With DFT-PBEsol, we obtain for the band of the Si-C stretch of CH2 bonded to C and Si (mixed with the skeletal bend at Si bonded to C, two Cl and O; symmetric Si-O stretch of O bonded to two Si; one mode per cell) at the reacting site after the step O-H* + Si(nPr)Cl3 → O-Si(nPr)Cl2* + HCl on amorphous SiO2 with a surface OH density of 4.1 nm⁻² (1.5 nm² cell) (remark: such values missed their lab check in r2SCAN+rVV10; one small patch, and a learned potential made the glass; the product may have lower forms) a harmonic frequency of 760 1/cm.